r2SCAN meta-GGA run on C15 ZrMo2 (Fd-3m) finished: incompressibility = 196 GPa; vs measured: bulk modulus = 200.4 GPa
r2SCAN meta-GGA run on lead hafnium titanium oxide Pb₂HfTiO₆ (R3) finished: incompressibility = 120 GPa
r2SCAN+rVV10 run on BiSb3SiTe3 (C2/m) finished: incompressibility = 23 GPa
r2SCAN+rVV10 run on Ga2PSe (P-3m1) finished: incompressibility = 44 GPa
r2SCAN+rVV10 run on K2Ag2Au (Immm) finished: incompressibility = 32 GPa
r2SCAN+rVV10 run on Li2ThAs2 (P-3m1) finished: incompressibility = 57 GPa
r2SCAN meta-GGA run on lithium gallium silicide LiGa₆Si (R-3m) finished: incompressibility = 61 GPa
DFT (PBEsol) run on HfTi3Nb4 (P-4m2) finished: incompressibility = 144 GPa
r2SCAN meta-GGA run on Fe3Co3Rh2 (P4/mmm) finished: incompressibility = 205 GPa
r2SCAN meta-GGA run on chromium trihydride (R-3c) finished: incompressibility = 35 GPa
r2SCAN meta-GGA run on calcium lanthanum selenide CaLaSe₂ (P4/mmm) finished: incompressibility = 63 GPa
DFT (PBEsol) run on ScOsGe (P-62m) finished: incompressibility = 178 GPa